First-principles data

## otherwise H-terminated 4H-SiC(0001) with bilayer steps, reaction CH3* → CH2* + H* (decomposition of an adsorbed fragment; the group's H moves to a surface C atom that is two bonds from its site) at two neighbouring atoms of a step's edge (C-CH3 and bare C), slab model with a 2.62 nm² lateral cell
transition-state theory on HSE06-D3(BJ)//r2SCAN+rVV10 results
remark: r2SCAN+rVV10 missed its lab check on barriers
log10 of the rate constant of crossing the barrier in s⁻¹ (1100 °C): 8.2
log10 of the rate constant of crossing the barrier in s⁻¹ (1350 °C): 9.0
log10 of the rate constant of crossing the barrier in s⁻¹ (1600 °C): 9.5

## sapphire (Al2O3), H interstitial complexed with a H interstitial, charge -1, spin 1/2, about C1 symmetry, nucleus: H with 2 Al at 1.91 to 1.94 Å and 6 O at 2.01 to 2.05 Å, part of the defect and with the most spin
PBEsol on HSE06 geometries results
remark: this charge is never the stable one
isotropic ¹H hyperfine coupling a: 1270 MHz
axial ¹H hyperfine coupling b (A∥ = a + 2b): 8.19 MHz
net spin on the atom (in its Voronoi cell): 0.607 electrons

## amorphous Ga-Zn mixed oxide with a molar Ga-to-Zn ratio of 1:2, Ga atom (bonded to 4 O; 3.49 Å from the defect) at an O vacancy holding one H (charge +1; as H on metal; the missing O was bonded to 1 Ga and 3 Zn; nearest metals Ga at 1.8 Å, Zn at 1.9 Å, Zn at 2.4 Å, Zn at 3.0 Å and Zn at 3.2 Å)
HSE06 on r2SCAN geometries results
remark: such values missed their lab check; a learned potential made the glass
quadrupole coupling C_Q of ⁷¹Ga: 21.8 MHz

## (3-aminopropyl)triethoxysilane adsorbed on bare RuO2(110), intact molecule, surface coverage 0.85 nm^-2
r2SCAN+rVV10 results
remark: this method missed its lab check; the slab's magnetism is unchecked; the slab's magnetism is probably much exaggerated; at best metastable, as a reacted form is lower in r2SCAN+rVV10
adsorption energy (negative if bound): -4.02 eV

## wet-etch reaction in which H3PO4 in water breaks the Si-Si bond of silicon modeled as a SiH(SiH3)2-SiH3 cluster, 3 more waters included explicitly, 1 mol dm⁻³ etchant, proceeds directly with no adduct
ωB97M-V/C-PCM//B3LYP-D4 results
remark: this method missed its lab check; the change with temperature is unreliable
log10 of the Eyring rate per bond in s⁻¹ (80 °C, 1 mol/L of etchant): -11.2
log10 of the Eyring rate per bond in s⁻¹ (160 °C, 1 mol/L of etchant): -8.6

## Ta [Im-3m], [001] step on the (110) surface, non-reconstructed (210) vicinal slab, 1 ML step height, 7.0 Å terrace width
DFT-PBEsol results
lowering of the step energy by relaxation (per period): 243 meV
number of missing neighbours per period (within 3.41 Å, beyond the terraces'): 2
step period: 3.28 Å
step height: 2.32 Å

## amorphous InGaZnO4 of low density (4.75 g/cm³), O atom (neighbours Ga at 1.84 Å (which has 4 O), In at 2.08 Å (5 O), In at 2.13 Å (5 O)), defect-free, quenched sample 4
DFT-r2SCAN results
remark: not checked against measurements; a learned potential made the glass
initial-state O 1s binding-energy shift (relative to its element's mean in the defect-free film): -0.12 eV

## w-AlN with 6.25% Si and 2.08% compensating vacancies on the cation sublattice, (0001) film, -3% biaxial strain, one Al44Si3N48 SQS
DFT (LDA) results
remark: the same calculation in r2SCAN+rVV10 missed its lab check
electromechanical coupling kt²: 3.5 %

## hydrogenated amorphous SiCN with 39 atomic percent hydrogen (simulated as Si36N22C28H54), reaction Si-C + CH3OH → Si-OCH3 + H-C of one molecule with one Si-C bond, lowest among the bonds of this kind examined
rev-vdW-DF2 on r2SCAN+rVV10 geometries results
remark: the same calculation in r2SCAN+rVV10 missed its lab check on reaction energies; the glass is a bond-switching model
reaction energy (from the free gas and the empty glass, negative if favourable): -2.06 eV

## wurtzite Al0.75Sc0.25N alloyed with B at 8.33% of the cation sites, (0001) film, +2% biaxial strain, one Al32Sc12B4N48 SQS
DFT-r2SCAN results
remark: the same calculation in r2SCAN+rVV10 missed its lab check
optical permittivity perpendicular to c: 4.90
optical permittivity along c: 5.10

## monoclinic HfO2 [P21/c], S on the O site, at the 4e position, surrounded by 3 hafnium and 1 oxygen atoms averaging 2.19 Å away
DFT-HSE06 results
distance from the S atom to its nearest neighbour, Hf (charge 0): 2.36 Å
displacement of the S atom from the lattice site (charge 0): 0.73 Å
distance from the S atom to its nearest neighbour, Hf (charge -2): 2.37 Å
displacement of the S atom from the lattice site (charge -2): 1.16 Å

## an isolated pair of neutral P and Ti atoms, lowest electronic state found, spin-unrestricted
scalar-relativistic MP2 results
remark: unlike r2SCAN's
net number of unpaired spins (0.9 Å apart): 1
net number of unpaired spins (1.2 Å apart): 3
net number of unpaired spins (1.3 Å apart): 1
net number of unpaired spins (1.4 Å apart): 1
net number of unpaired spins (1.5 Å apart): 1

## Ru [P63/mmc], in tension along [10-11], other stresses relaxed
DFT-r2SCAN results
transverse strain (perpendicular to the load and to [-12-10], at 1% tensile strain): -0.3 %
transverse strain (perpendicular to the load and to [-12-10], at 2.5% tensile strain): -0.7 %
transverse strain (perpendicular to the load and to [-12-10], at 5% tensile strain): -1.4 %
transverse strain (perpendicular to the load and to [-12-10], at 7.5% tensile strain): -2.1 %
transverse strain (perpendicular to the load and to [-12-10], at 8.8% tensile strain): -2.7 %
transverse strain (perpendicular to the load and to [-12-10], at 10% tensile strain): -3.3 %

## Pd2Al3 [P-3m1], interstitial Al
DFT-r2SCAN results
relaxation volume (180-site supercell): 6.4 Å³
distance from the defect atom to the nearest Al atom: 2.70 Å
Bader charge of the Al defect atom: 0.81 e

## the aqueous cleavage of the Hf-O bond of HfF3-OSi(OH)3 (a cluster model of a silicate of Hf) by HF2⁻, 3 further explicit waters, etchant at 1 mol/L, a path on which the metal first binds the new group
r2SCAN-D4/SMD//B3LYP-D4 results
remark: this method missed its lab check; the change with temperature is unreliable; the metal has fewer neighbors than in many solids, so may react far more easily than its film; the metal may hold too few waters; ωB97M-V's barriers on metals are below measured ones; forms with a further bridge, which can be much lower, were left out
log10 of the Eyring rate per bond in s⁻¹ (80 °C, 1 mol/L of etchant): 7.0

## gaseous Al(CH3CH(CH2)CH3)Cl2
PBE0-D3(BJ) results
dipole moment: 2.51 D
HOMO energy: -8.23 eV
computed HOMO-LUMO gap: 7.39 eV
zero-point energy: 326.7 kJ/mol
standard entropy at 298 K: 423 J/(mol K)